Calculated properties

bridgmanite (MgSiO₃) (Pnma, orthorhombic) by HSE06 hybrid DFT -> calculated direct band gap 7.895 eV [experiment: MgSiO3 (enstatite, Pbca): band gap 8.8 eV (300 K, normal-incidence specular reflectance)]
SnSi₂CGe₂ (P3m1, trigonal) by WC (remark: doubtful) -> electronic density of states near the Fermi level (within about 0.4 eV) 0.137 states/eV per atom
Ba₄Nb₂O₉ (P6₃/m, hexagonal), under biaxial strain of +2.4% in the (0001) plane by PBE0 -> calculated direct band gap 5.911 eV
Cs₂IBr (Fm3̄m, cubic), under biaxial strain of +1.6% in the (001) plane by LAK -> elastic strain energy 2.165 meV atom⁻¹, average in-plane stress (σ_xx + σ_yy)/2 (tensile > 0) 0.495 GPa
ScInAl₂As₄ (P3m1, trigonal), under biaxial strain of +0.75% in the (0001) plane by DFT-LDA -> a-axis lattice constant 4.133 Å, lattice parameter c 27.11 Å, ρ 4.252 g/cm3, average nearest-neighbor distance ⟨d_NN⟩ 2.505 Å, shortest As–neighbor distance in the first coordination shell 2.436 Å, largest As–ligand distance in the first coordination shell 2.631 Å
ZnSe (P6₃mc, hexagonal) by r2SCAN meta-GGA -> orientationally averaged effective hole mass (harmonic average) 0.302 m₀ [experiment: ZnSe (zincblende, F-43m): hole mass 0.6 m_e]
Cu₂GaAlS₄ (I4̄, tetragonal), (001) in-plane biaxial strain of +2.25%, no out-of-plane cell relaxation by vdW-DF2 -> m_e* 0.15 m₀
NaLaTi₂O₆ (P4/mmm, tetragonal), +1.6% strain applied along the [110] axis by TASK -> calculated electronic band gap 2.76 eV
ZrWMo₂N₄ (P2/m, monoclinic) by r2SCAN meta-GGA -> cell volume per atom 10.6 Å³ per atom
MgZnSn₄O₁₀ (Amm2, orthorhombic) by rigid-ion Morse (force field) -> lowest optical phonon frequency at Γ (imaginary shown as negative) 60.49 cm-1
CrTiCN (Cm, monoclinic), +2.4% strain applied along the [010] axis by DFT (PBE) -> electronic density of states near the Fermi level (within about 0.4 eV) 0.300 states/eV per atom, highest spin magnetic moment among all atomic sites 1.952 μ_B, elastic strain energy 7.357 meV atom⁻¹, tension-positive uniaxial stress 10.64 GPa
PtNi₃GeSi₃ (Pm, monoclinic), +3% strain applied along the [001] axis by DFT (PBE) -> electronic density of states near the Fermi level (within about 0.2 eV) 0.367 states/eV per atom, elastic strain energy 4.708 meV atom⁻¹, tension-positive uniaxial stress 3.479 GPa